## clean Si(111) 2×2, adatom/rest-atom reconstructed, C atom (bonded to 3 H and N; one of 2 alike) of intact adsorbed SiMe3(NMe2), at a coverage of 0.65/nm²
r²SCAN on r²SCAN+rVV10 geometries results
remark: the real surface's full reconstruction is left out
Bader charge of C (ground state): 0.27 e
Bader charge of C (with the core hole, counting its charge): -0.83 e
adsorbate's gain of Bader electrons with the core hole (which overstates the charge transfer): 0.18

## rutile (titanium dioxide), F-for-O substitution paired with a F-for-O substitution (F(O)–F(O)), charge 0, spin 1, about C2 symmetry, nucleus: Ti with 6 O at 1.91 to 2.00 Å, 3.56 Å from the atom with the most spin, mean of 2 alike
PBEsol on HSE06 geometries results
remark: hardly checked against measurements for such a metal; the orbital term is left out, and may be large
axial ⁴⁷Ti hyperfine coupling b (A∥ = a + 2b): -0.17 MHz

## cleavage of BH3* into BH2* and H* on the (111) face of iridium predosed with 2.5 Me-amd per square nanometre, 1.61 nm² cell, Me-amd: N,N'-dimethylacetamidinate
harmonic transition-state theory on optB88-vdW//rev-vdW-DF2 results
remark: the same calculation in rev-vdW-DF2 missed its lab check on clean surfaces' barriers; any barrier to entering the layer is left out; no saddle was found on the path; further bonds break past the saddle
log10 of the reaction probability per collision from the gas (300 °C, if the layer doesn't block it): 0.0

## alpha-alumina, Mg-for-Al substitution paired with a Mg-for-Al substitution (Mg(Al)–Mg(Al)), charge -1, spin 1/2, about C1 symmetry, nucleus: Al with 6 O at 1.83 to 1.95 Å, 1.95 Å from the atom with the most spin
DD-PBE0 on HSE06 geometries results
remark: the isotropic part lacks core polarization
isotropic ²⁷Al hyperfine coupling a: -14.2 MHz
axial ²⁷Al hyperfine coupling b (A∥ = a + 2b): 1.05 MHz

## amorphous ternary oxide containing indium and gallium in a mole ratio of 1 to 1, O atom (bonded to 1 In and 2 Ga; 2.57 Å from the defect) at interstitial H (charge -1; as a hydroxyl; nearest metals Ga at 2.3 Å, Ga at 2.5 Å, In at 2.5 Å, In at 3.2 Å and In at 3.2 Å)
r2SCAN results
remark: such values missed their lab check; a learned potential made the glass; metals trap two of the electrons, and in HSE06 such forms are almost never as stable as charge +1; includes a lasting rearrangement of the glass
quadrupole coupling C_Q of ¹⁷O: 4.89 MHz
field-gradient asymmetry η: 0.56

## Si3H8* → SiH3SiHSiH3* + H* step on Ni/Si-terminated NiSi(111) carrying 1.3 preadsorbed N,N'-diisopropylacetamidinate (iPr-amd) ligands per nm², 1.54 nm² cell, iPr-amd: N,N'-diisopropylacetamidinate
harmonic transition-state theory on optB88-vdW//rev-vdW-DF2 results
remark: the same calculation in rev-vdW-DF2 missed its lab check on clean surfaces' barriers; an adsorbed state may be short-lived; only a state on top of the layer, and a chemisorbed one may have been missed; it may split as it lands; a lower path, on which other bonds change too, may exist
log10 of the forward rate constant in s⁻¹ (200 °C): 6.0
log10 of the forward rate constant in s⁻¹ (300 °C): 7.0
log10 of the forward rate constant in s⁻¹ (400 °C): 7.7

## pristine copper (111) substrate, B atom (in BCl2; bonded to 2 Cl, and to 3 Cu of the surface) of the adsorbed product of the step BCl3 → BCl2* + Cl*, at a coverage of 1.14/nm²
r²SCAN on r²SCAN+rVV10 geometries results
remark: the product may have lower forms
Bader charge of B (ground state): 1.06 e
Bader charge of B (with the core hole, counting its charge): -0.10 e
adsorbate's gain of Bader electrons with the core hole (which overstates the charge transfer): 1.31

## ferroelectric orthorhombic hafnium oxide, Si-for-Hf substitution paired with a Ti-for-Hf substitution (Si(Hf)–Ti(Hf)), charge -3, spin 3/2, about C1 symmetry, nucleus: O with 3 Hf at 2.08 to 2.14 Å, 5.76 Å from the atom with the most spin
PBEsol on HSE06 geometries results
remark: a state with opposed spins is lower; the ground state is unsure; the electron may be partly the host's own
isotropic ¹⁷O hyperfine coupling a: -13.6 MHz
axial ¹⁷O hyperfine coupling b (A∥ = a + 2b): -1.33 MHz
quadrupole coupling eQVzz/h of ¹⁷O: -1.15 MHz
net spin on the atom (in its Voronoi cell): 0.048 electrons

## amorphous indium gallium zinc oxide with an atomic ratio of In:Ga:Zn = 5:1:3, O atom (bonded to 4 In; 3.09 Å from the defect) at an O vacancy holding one H (charge +1; as H on metal; the missing O was bonded to 2 In and 2 Zn; nearest metals In at 1.9 Å, Zn at 2.0 Å, Zn at 2.4 Å, In at 2.6 Å and Ga at 3.5 Å)
HSE06 on r²SCAN geometries results
remark: such values missed their lab check; a learned potential made the glass
quadrupole coupling C_Q of ¹⁷O: 2.19 MHz

## amorphous ternary oxide containing indium and gallium in a mole ratio of 1 to 5, 12 In atoms, pristine structure from quench run 6
r2SCAN results
remark: not checked against measurements; a learned potential made the glass
mean initial-state In 1s binding-energy shift (of the 5 bonded to 5 O, relative to the mean of all): 0.05 eV
mean initial-state In 1s binding-energy shift (of the 7 bonded to 6 O, relative to the mean of all): -0.04 eV

## silanol-terminated SiO2 (α-cristobalite, (101) face) with 4.9 single ≡Si–OH sites per nm², O atom (in C9H17N2O3Ti; bonded to C and O) of the adsorbed product of the step O-Ti(C5H5)(NMe2)2* + O3 → O-Ti(NMe2)2(C5H5O3)* (earlier: TiCp(NMe2)3 binds at O-H and loses NMe2 as HNMe2), at a coverage of 0.61/nm²
r²SCAN on r²SCAN+rVV10 geometries results
remark: the product may have lower forms
Bader charge of O (ground state): -0.56 e

## otherwise hydrogen-terminated Ge(001) 2x1 surface, reaction Cl* + H* → HCl(g) (recombinative desorption) at facing atoms of two dimer rows (Ge-Cl and Ge-H), surface supercell of 2.56 nm²
r²SCAN+rVV10 results
remark: this method missed its lab check on barriers; a spin crossing wasn't calculated; a state with two lone dangling bonds may have a lower, spin-polarized form; no saddle was found
activation barrier: 2.39 eV

## amorphous indium gallium zinc oxide with an atomic ratio of In:Ga:Zn = 2:1:2, O atom (bonded to 1 In, 1 Ga and 2 Zn; to 1 Ga and 2 Zn without the defect; 3.21 Å from the defect) at an O vacancy holding one H (charge +1; as H on metal; the missing O was bonded to 1 In and 3 Zn; nearest metals Zn at 1.9 Å, Zn at 2.3 Å, Zn at 2.5 Å, In at 2.8 Å and Zn at 3.8 Å)
LAK on r²SCAN geometries results
remark: such values missed their lab check; a learned potential made the glass
quadrupole coupling C_Q of ¹⁷O: 2.44 MHz

## five-coordinate site of α-AlF3(01-12), ligand transfer F* + AlCl(CH3)2 → Cl* + AlF(CH3)2, which hands Cl to a top Al atom (originally bonded to 5 F; already with 2 Cl in place of as many F), cell area 1.92 nm²
r²SCAN+rVV10 results
remark: this method missed its lab check on barriers; a higher saddle may lie on the way; a lower path may exist; other bonds change too; the barrier may be largely the molecule's release from another site
activation barrier (from the adsorbed state): 1.82 eV
transition-state energy (relative to the separated reactants): -0.43 eV
reverse barrier (from the adsorbed products): 0.63 eV

## ordered Hf0.5Zr0.5O2 (Pc), La-for-Zr substitution paired with a W-for-Hf substitution (La(Zr)–W(Hf)), polar orthorhombic phase, Hf and Zr in alternate (001) planes, charge -2, spin 3/2, about C1 symmetry, nucleus: Zr with 7 O at 2.05 to 2.22 Å, 3.48 Å from the atom with the most spin
DD-PBE0 on HSE06 geometries results
remark: hardly checked against measurements for such a metal; the isotropic part lacks core polarization
axial ⁹¹Zr hyperfine coupling b (A∥ = a + 2b): -0.33 MHz

## pristine Mo(110) slab, band of the symmetric C-H stretch of CH3 bonded to C (one mode per cell) at the reacting site after the step Pt(MeCp)Me3 → Pt(MeCp)Me2* + Me*, simulation cell of 1.1 nm²
rev-vdW-DF2 results
remark: other bonds also changed, which the equation doesn't show; the product may have lower forms
mean length of the stretching bonds: 1.108 Å

## uncovered Pt(111) surface, reaction H2O → OH* + H* (dissociative adsorption), surface supercell of 1.07 nm²
RPBE//r²SCAN+rVV10 results
remark: not checked against measurements; its electronic state is in doubt
adsorption energy before reaction (negative if bound): 0.05 eV
reaction energy (from the separated reactants to the product): 0.83 eV
reaction energy (from the separated reactants to the product, at the best site found): 0.94 eV

## P6₃mc phase of GaN with 1.39% of its gallium atoms replaced by aluminum (6.1×10²⁰ cm⁻³), periodic dopants in the neutral charge state, lattice vectors of the r2SCAN-relaxed undoped host
r2SCAN results
remark: not checked against measurements
mean linear lattice strain if the cell were freed: -0.043 %
lattice strain along c if the cell were freed: -0.049 %
lattice strain perpendicular to c if the cell were freed: -0.040 %
linear lattice strain per dopant density: -0.70 Å³
calculated change in the band gap from the dopants' lattice strain alone: 0.009 eV

## O at an interstitial site in amorphous In-Ga-Zn oxide (In:Ga:Zn = 1:3:6 at. ratio)
r2SCAN results
remark: a learned potential made the glass; not checked against measurements; it may sooner change its charge at most sites; a lower hop is often missed
standard deviation over sites of the lowest single-hop barrier (charge 0, the O-O bond passes to another pair of O): 0.30 eV

## wurtzite aluminum nitride, C-for-N substitution paired with a Mg-for-Al substitution (C(N)–Mg(Al)), charge +1, spin 1/2, about C1 symmetry, nucleus: Al with 3 N at 1.86 to 1.88 Å and 1 C at 1.93 Å, 1.93 Å from the atom with the most spin
PBEsol on HSE06 geometries results
remark: this charge is never the stable one
quadrupole coupling eQVzz/h of ²⁷Al: 5.44 MHz
net spin on the atom (in its Voronoi cell): 0.008 electrons

## amorphous In-Ga-Zn oxide (In:Ga:Zn = 10:1:1), metal with the most spin at an O vacancy holding one H (charge 0; with one electron trapped on metals)
HSE06 on r²SCAN geometries results
remark: not checked against measurements; a learned potential made the glass; this method's Ga and In couplings were 30 to 70% too small in two measured radicals; the isotropic part lacks core polarization; such forms are almost never the stable ones; most sites may ionize in a larger cell; some sites have a separate and much higher structure than the next lower charge's
isotropic ¹¹⁵In hyperfine coupling (mean over 6 sites where that is In): 4797 MHz
isotropic ¹¹⁵In hyperfine coupling (lowest of 6 sites where that is In): 1806 MHz
isotropic ¹¹⁵In hyperfine coupling (highest of 6 sites where that is In): 6979 MHz
scatter (1σ) of the isotropic ¹¹⁵In hyperfine coupling (over 6 sites where that is In): 2010 MHz

## zircon-type hafnium silicate, Cu-for-Hf substitution (Cu(Hf)), charge 0, spin 3/2, about Cs symmetry, nucleus: O with 1 Si at 1.64 Å, 1 Cu at 2.02 Å and 1 Hf at 2.27 Å, 2.02 Å from the atom with the most spin
HSE06 results
remark: a lower, rearranged state exists; the ground state is unsure
isotropic ¹⁷O hyperfine coupling a: -25.1 MHz
axial ¹⁷O hyperfine coupling b (A∥ = a + 2b): -5.30 MHz
quadrupole coupling eQVzz/h of ¹⁷O: 5.20 MHz
field-gradient asymmetry η: 0.56
net spin on the atom (in its Voronoi cell): 0.119 electrons
net s spin on the atom (in its PAW sphere): 0.010 electrons

## a regular Si-Si bond with added 2 Cl near the interface of nitrided SiO2 on Si(001), 1.2 Å into the Si from interface 1
HSE06 results
remark: one site in one model; a metastable level; the passivant doesn't stay bonded at the defect; this method missed its lab check
transition level above valence band of Si (-1/-2): 0.63 eV

## amorphous ternary oxide containing gallium and zinc in a mole ratio of 5 to 1, H atom (neighbours Ga at 1.71 Å (which has 4 O), Zn at 1.74 Å (3 O); nearest O at 2.61 and 2.64 Å) at an O vacancy holding one H (charge 0; as H on metal; the missing O was bonded to 2 Ga and 1 Zn; nearest metals Ga at 1.8 Å, Zn at 2.0 Å, Ga at 2.2 Å, Ga at 2.6 Å and Ga at 2.8 Å)
r2SCAN results
remark: not checked against measurements; a learned potential made the glass; it may ionize in a larger cell; this form is never the stable one in HSE06
isotropic ¹H hyperfine coupling: 112 MHz
principal ¹H hyperfine value (smallest in size): 107 MHz
principal ¹H hyperfine value (middle in size): 108 MHz
principal ¹H hyperfine value (largest in size): 121 MHz